Crystal	Symmetry	Case	Method	Computed band gap [eV]
Heusler PrAu2In	-	(110) surface, 5.0 Å film	GGA-PBEsol	0.00
CaZn$_{2}$GaSi (calcium zinc gallium silicide)	-	(100)-oriented film, slab thickness of about 8 Å, indexed in the ordered cell, Ca atoms nearest the surface replaced with La	HSE06 hybrid DFT	0.00
RaO (radium oxide)	-	(11$\bar{2}$0)-oriented film, ~12 Å thick	r2SCAN meta-GGA	1.32
SrCuRhSb$_{2}$ (strontium copper rhodium antimonide)	P4/nmm, #129	-	r2SCAN meta-GGA	0.00
Sc$_{2}$N (scandium nitride)	-	(001)-oriented film, ~7 Å thick, outermost Sc replaced by Ga	r2SCAN meta-GGA	0.00
Mg4Cu5Zn	P4/mmm	-	HSEsol	0.00
Cs$_{2}$AlHF$_{4}$	P4/mmm, #123	-	r2SCAN meta-GGA	4.96
CaCu$_{2}$Al$_{2}$ intermetallic	I4/mmm, #139	(100) slab, 8.3 Å thick film	HSE06 hybrid DFT	0.00